orthorhombic ZnNiAs [Pmn2$_1$] | MS1 (remark: doubtful: it includes the strain energy of another functional's geometry) | energy difference ΔE with respect to the F-43m phase: 73.02 meV per atom
anti-La2O3-type Mg$_3$N$_2$ | mBJ | calculated bandgap: 3.0 eV [lab value: Mg3N2 (anti-bixbyite, Ia-3): band gap = 2.8 eV]
hexagonal MnU$_2$ [P6/mmm] | PET-OMat-S (machine-learned potential) | bulk modulus B$_0$: 188 GPa
tetragonal UNa$_2$F$_8$ [I4/mmm], +3.6% biaxial strain in the (001) plane | PBEsol+SOC | strain energy per atom: 3.646 meV per atom | average in-plane stress (tensile positive): 1.024 GPa
tetragonal In$_4$Ni [I4/mmm] | LDA (VWN) | density of states N(E) averaged over approximately E$_F$ ± 0.2 eV: 0.478 states/eV per atom
ScGe2SbTe5 [P3m1], at 2 GPa | rev-vdW-DF2 | volume: 28 Å³/atom
chalcopyrite AlAgSe$_2$ [I-42d], -0.8% uniaxial strain along [110] | DFT-HSE06 | mean transverse strain ε$_{trans}$: 0.288 %
rhombohedral ordered Hg$_{0.25}$Mg$_{0.75}$S [R3m] | DFT-r2SCAN | lowest Γ-point phonon frequency excluding acoustic modes (imaginary reported as negative): 30.28 cm-1
LuGa2Al4P7 [Imm2] | DFT-r2SCAN | volume: 22 Å³/atom
hexagonal Ni$_6$Pt$_2$LaCaB$_2$ [P6/mmm] | DFT-r2SCAN | E$_{form}$: -0.6 eV/atom
Cr3NiN [P-4m2] | DFT-r2SCAN | calculated bandgap: 0.0 eV
monoclinic ordered CaTe$_{0.8}$Se$_{0.2}$ [C2/m] | DFT-HSE06 (remark: doubtful: it includes the strain energy of another functional's geometry) | E$_{form}$: -1.9 eV/atom
scheelite VLuO$_4$, -2.4% biaxial strain in the (110) plane | DFT-r2SCAN | c lattice constant: 10.74 angstrom | mass density: 7.221 g cm⁻³ | avg. NN distance r$_{NN}$: 1.817 angstrom | minimum first-shell distance around V: 1.714 angstrom | maximum distance from V to its first-shell neighbors: 1.742 angstrom | perpendicular strain ε$_⊥$ along the (110) normal: 2.467 % [lab value: unstrained VLuO4 (zircon type, I41/amd): density = 6.23 g/cm³]
rhombohedral VCr$_3$MgS$_8$ [R3m] | DFT-PBEsol | volume: 18 Å³/atom
hexagonal Xe [P6$_3$/mmc], at 4 GPa | PET-OMat-S+D3(BJ) (machine-learned potential) | enthalpy referenced to the face-centred cubic phase: 4.770 meV per atom
tetragonal InU [P4/mmm] | DFT-r2SCAN (remark: doubtful) | largest on-site spin moment: 2.110 Bohr magnetons